First-principles data

| crystal | space group | case | method | remark | surface energy [J/m2] |
|---|---|---|---|---|---|
| BaAg2SiSe2Te2 | Fmm2 | (110) surface, 3.6 Å film | r2SCAN | - | 0.25 |
| orthorhombic BaCaSi | Pnma | (100)-oriented surface, 8.4 Å film | r2SCAN+rVV10 | - | 1.03 |
| tetragonal Cs₂TiClBr₅ | I4mm | (100)-oriented surface, 7.5 Å film | PET-OMat-S+D3(BJ) (machine-learned potential) | - | 0.17 |
| orthorhombic La₃Ni | Pnma | (100)-oriented surface, 10.5 Å film | PBEsol | - | 1.00 |
| Mo2RuCu | P4mm | (110) surface, 4.5 Å film | r2SCAN | - | 2.03 |
| tetragonal Zr₄TiZn | P4/mmm | (110)-oriented surface, 8.7 Å film | MACE-MPA-0 (machine-learned potential) | - | 1.43 |
| Sr2SiO4 | P21/m | (010) surface, 14.2 Å film | SCAN+rVV10 | doubtful: it includes the strain energy of another functional's geometry | 0.85 |
| monoclinic SrV₃O₈ | C2/m | (100)-oriented surface, 4.3 Å film | HSE06 | doubtful: it includes the strain energy of another functional's geometry | 1.64 |
| orthorhombic CaO₂ | Immm | (001)-oriented surface, 13.7 Å film | optB88-vdW | - | 0.97 |
| wolframite-type FeMoO₄ | P2/c | (110)-oriented surface, 7.1 Å film | CHGNet 0.3.0 (machine-learned potential) | - | 0.78 |
| trigonal Ra₂SrPo₃ | P-3m1 | (10-10)-oriented surface, 17.4 Å film | TM | doubtful: it includes the strain energy of another functional's geometry | 0.67 |
| monoclinic Ba₂In₃Bi₂ | C2/m | (100)-oriented surface, 5.8 Å film | HSE06 | doubtful: it includes the strain energy of another functional's geometry | 0.34 |
| YNi2Al2 | I4/mmm | (100) surface, 3.9 Å film | HSE06 | doubtful: it includes the strain energy of another functional's geometry | 1.67 |
| monoclinic La₃PdZn | C2/m | (110)-oriented surface, 10.4 Å film | SevenNet-l3i5 (machine-learned potential) | - | 0.44 |
| orthorhombic Ni₅Si₂ | Cccm | (010)-oriented surface, 11.0 Å film | r2SCAN+rVV10 | - | 2.62 |
| α-cristobalite GeO₂ | - | (001)-oriented surface, 10.8 Å film | PBEsol | - | 1.55 |
| tetragonal MnAuAg | I4mm | (100)-oriented surface, 5.0 Å film | r2SCAN | doubtful: it includes the strain energy of another functional's geometry | 1.34 |
| BaSrTe2 | P4/mmm | (110) surface, 13.6 Å film | HSE06 | - | 0.26 |
| tetragonal LaIrRhSnP | P4/nmm | (100)-oriented surface, 8.2 Å film | PBEsol | - | 1.17 |
| orthorhombic W₃Mo₂Ni | Amm2 | (010)-oriented surface, 9.7 Å film | HISS | doubtful: it includes the strain energy of another functional's geometry | 3.62 |
| LiBeN | P21/c | (001) surface, 4.7 Å film | HISS | doubtful: it includes the strain energy of another functional's geometry | 2.73 |
| cubic InNiBi | F-43m | (110)-oriented surface, 4.5 Å film | optPBE-vdW | doubtful: it includes the strain energy of another functional's geometry | 0.61 |
| GdPdTl | P-62m | (10-10) surface, 13.3 Å film | CHGNet 0.3.0 (machine-learned potential) | - | 0.54 |
| cubic NpS | Fm-3m | (001)-oriented surface, 8.1 Å film | PBEsol+SOC | - | 1.19 |
| hexagonal InAu₂Sb | P-6m2 | (11-20)-oriented surface, 6.5 Å film | r2SCAN | - | 0.69 |
| hexagonal Hf₃Rh₂PdAl₃ | P-62m | (10-10)-oriented surface, 6.2 Å film | PET-OMat-S (machine-learned potential) | - | 1.85 |
| orthorhombic MoNiSi | Pnma | (100)-oriented surface, 8.9 Å film | SOGGA | doubtful: it includes the strain energy of another functional's geometry | 3.38 |
| rhombohedral Ga₄AlPSb₄ | R3m | (11-20)-oriented surface, 6.4 Å film | HSE06 | doubtful: it includes the strain energy of another functional's geometry | 0.56 |
| tetragonal NbNi₄P₂ | P4₂/mnm | (001)-oriented surface, 8.8 Å film | MACE-MPA-0 (machine-learned potential) | - | 2.05 |
| tetragonal Fe₂Al₃ | I4/mmm | (001)-oriented surface, 7.1 Å film | WC | doubtful: it includes the strain energy of another functional's geometry | 1.41 |
| cubic La₂InGa | Fm-3m | (110)-oriented surface, 16.2 Å film | HSE12 | doubtful: it includes the strain energy of another functional's geometry | 0.89 |
| MgSc2MnO6 | R-3 | (11-20) surface, 10.5 Å film | PBEsol | - | 1.34 |